* CoHfIr [No. 74]: r2SCAN meta-GGA shear modulus 99.2 GPa, Young's modulus E 259 GPa, Poisson's ratio (μ) 0.31, mass per unit volume 15.6 g cm⁻³, bulk modulus 222 GPa, A^U 0.36
* CoP$_{8}$W [No. 163]: r2SCAN meta-GGA ε$_{2}$^inter(3 eV) 19, ε$_{2}$^inter(5 eV) 20
* KLuCoO3 [Cmcm]: r2SCAN+U E above hull 120 meV atom⁻¹, mass per unit volume 5.65 g cm⁻³
* ZnSc2S4 [Fd-3m]: r2SCAN meta-GGA B/G 2.22, longitudinal sound velocity v$_{L}$ 6.36 km s⁻¹, transverse wave speed c$_{T}$ 3.37 km s⁻¹, average acoustic velocity 3.77 km s⁻¹, T$_{D}$ 409 K, minimum lattice thermal conductivity 0.97 W/m·K
* As$_{2}$CaCoFe [No. 119]: r2SCAN meta-GGA N(E$_{F}$) 0.49 per eV per atom
* AmCaFeNaO$_{6}$ [No. 216]: r2SCAN+U magnetization M 0.80 μ_B/atom
* AlLi$_{5}$O$_{8}$Si$_{2}$ [No. 5]: r2SCAN meta-GGA average net Bader charge per Li atom 0.90 e, average net Bader charge per Al atom 2.57 e, average net Bader charge per Si atom 3.31 e, average net Bader charge per O atom -1.71 e
* VPd4Pt3 [Pmmn]: r2SCAN meta-GGA V 3d projected DOS at the Fermi level (states/eV per V atom) 1.12, Pd 4d projected DOS at the Fermi level (states/eV per Pd atom) 0.90, Pt 5d projected DOS at the Fermi level (states/eV per Pt atom) 0.84
* C36 ScFe2 [P63/mmc]: r2SCAN meta-GGA shear modulus 61.4 GPa, Young's modulus E 156 GPa, Poisson's ratio (μ) 0.27, mass per unit volume 5.96 g cm⁻³, bulk modulus 115 GPa, A^U 0.10
* AgFe$_{2}$Ti$_{3}$ [No. 123]: r2SCAN meta-GGA maximum ρλ over the transport axes 73.7 ×10⁻¹⁶ Ω m²
* TlHoTe2 [R-3m]: r2SCAN+rVV10 mean atomic volume 33.7 Å³ per atom
* AgLa$_{2}$Si [No. 38]: r2SCAN meta-GGA spectral width of the hyperbolic regime 0.00 eV, mean interband ε″ (800–2500 nm) 30
* IrO$_{8}$P$_{2}$Rb [No. 148]: r2SCAN meta-GGA N(E$_{F}$) 0.20 per eV per atom
* Al$_{5}$TaTi$_{4}$ [No. 123]: r2SCAN meta-GGA lightness (L*) 76, CIE a* 0.00, CIELAB yellow-blue coordinate b* 1, chroma (C*$_{ab}$) 1
* Ag$_{3}$GeMg$_{2}$ [No. 194]: r2SCAN meta-GGA C$_{abs}$/V of a small sphere in water (400–700 nm) 13 μm²/μm³, C$_{abs}$/V of a small sphere in water (700–1350 nm) 3.5 μm²/μm³
* Hf8C4N [R-3m]: r2SCAN meta-GGA maximum ρλ over the transport axes 32.7 ×10⁻¹⁶ Ω m²
* Mg$_{4}$Pd$_{15}$Ta [No. 123]: r2SCAN meta-GGA lightness (L*) 82, CIE a* -1, CIELAB yellow-blue coordinate b* 2, chroma (C*$_{ab}$) 3
* Fe2AsP3 [Pm]: GW (G₀W₀@r2SCAN) calculated smallest direct band-gap energy E$_{g}$,dir 0.85 eV, quasiparticle weight at the valence band maximum 0.66, Z(CBM) 0.70, calculated E$_{g}$ (with SOC) 0.62 eV, calculated SOC-corrected minimum direct gap 0.84 eV
* AgBaIn$_{2}$ [No. 166]: r2SCAN meta-GGA ε$_{2}$^inter(0.5 eV) 56, ε$_{2}$^inter(0.75 eV) 34, ε$_{2}$^inter(1 eV) 18, ε$_{2}$^inter(1.25 eV) 13, ε$_{2}$^inter(1.5 eV) 10, ε$_{2}$^inter(2 eV) 8.5
* Ge$_{3}$Zr$_{5}$ [No. 140]: r2SCAN meta-GGA real part of the relative permittivity at 633 nm 4.6, imaginary part of the relative permittivity at 633 nm 17
* kukharenkoite-(La) (Ba$_{2}$C$_{3}$FLaO$_{9}$): r2SCAN meta-GGA valence-band separation E$_{v1}$ − E$_{v2}$ 0.18 eV
* F$_{6}$PtSn [No. 12]: HSE06 hybrid DFT calculated band gap 3.46 eV
* Ca4Pt3Au [P4/mmm]: r2SCAN meta-GGA ε$_{2}$^inter(0.5 eV) 19, ε$_{2}$^inter(0.75 eV) 20, ε$_{2}$^inter(1 eV) 35, ε$_{2}$^inter(1.25 eV) 39, ε$_{2}$^inter(1.5 eV) 32, ε$_{2}$^inter(2 eV) 15
* Pt$_{9}$YZr$_{2}$ [No. 123]: r2SCAN meta-GGA mean atomic volume 16.6 Å³ per atom